DFT results

[DFT (r2SCAN)] ZrGe₃ (Cmcm): mean atomic volume = 18.4 Å^3/atom
[DFT (r2SCAN)] TiNb₂Pt (Ama2): stiffness coefficient c11 = 397 GPa, stiffness coefficient c12 = 115 GPa, stiffness coefficient c13 = 113 GPa, stiffness coefficient c22 = 326 GPa, stiffness coefficient c23 = 169 GPa, stiffness coefficient c33 = 325 GPa